TaO2F (Imma), Ti substituting for Ta, 1 in 8 by HSE06 => energy of substitution 2.86 eV
tetragonal NaCdSb (P4/nmm), Hg at the Cd position (Hg_Cd), 1 in 8 by optB86b-vdW (remark: doubtful: it includes the strain energy of another functional's geometry) => energy of substitution 0.38 eV
orthorhombic Fe4CoB2Si (Fmmm), Ga at the B position (Ga_B), 1 in 8 by r2SCAN => energy of substitution 1.61 eV
Ta2NbCN2 (P3m1), P substituting for N (next to 6 Ta), 1 in 8 by r2SCAN+rVV10 (remark: doubtful: it includes the strain energy of another functional's geometry) => energy of substitution 3.00 eV
trigonal SnGe2STe2 (P3m1), Pb at the Ge position (Pb_Ge) (next to 3 S and 3 Te), 1 in 8 by HSE06 (remark: doubtful: it includes the strain energy of another functional's geometry) => energy of substitution -0.68 eV
Hf2TaS4Se2 (P3m1), Y substituting for Ta, 1 in 4 by HSE06 (remark: doubtful: it includes the strain energy of another functional's geometry) => energy of substitution -2.90 eV
monoclinic CaV2O6 (C2/m), W at the vanadium position (W_V), 1 in 6 by PBEsol (remark: doubtful) => energy of substitution 1.34 eV
pseudobrookite-type Al2TiO5, Cu at the Al position (Cu_Al), 1 in 12 by BEEF-vdW (remark: doubtful: it includes the strain energy of another functional's geometry) => energy of substitution 7.41 eV
trigonal Hf3S4Te2 (P3m1), Nb at the Hf position (Nb_Hf) (site 2 of 3), 1 in 12 by PET-OMat-S (machine-learned potential) (remark: doubtful: it includes the strain energy of another functional's geometry) => energy of substitution 2.42 eV
In3Ga2PSb4 (R3m), Bi substituting for Sb (site 2 of 4), 1 in 16 by LDA (remark: doubtful: it includes the strain energy of another functional's geometry) => energy of substitution 0.29 eV
orthorhombic Ca2RhPdSn4 (Amm2), Ag at the Rh position (Ag_Rh), 1 in 4 by MACE-MPA-0 (machine-learned potential) => energy of substitution 1.25 eV
tetragonal TaCoAl5 (P4/mmm), Pd at the Co position (Pd_Co), 1 in 4 by r2SCAN => energy of substitution -0.25 eV
cubic LiZrPdIn (F-43m), Cd at the In position (Cd_In), 1 in 8 by r2SCAN+rVV10+SOC => energy of substitution 1.22 eV
trigonal Hf4Bi2SbP (P-3m1), Ag at the Sb position (Ag_Sb), 1 in 4 by LDA (remark: doubtful: it includes the strain energy of another functional's geometry) => energy of substitution 2.02 eV
orthorhombic SnGa2O4 (Ama2), Cl at the O position (Cl_O) (site 1 of 3), 1 in 24 by HSE06 (remark: doubtful: it includes the strain energy of another functional's geometry) => energy of substitution 3.81 eV
hexagonal NbSe2 (P6_3/mmc), Br at the Se position (Br_Se) (site 2 of 2), 1 in 32 by r2SCAN (remark: doubtful: it includes the strain energy of another functional's geometry) => energy of substitution -0.66 eV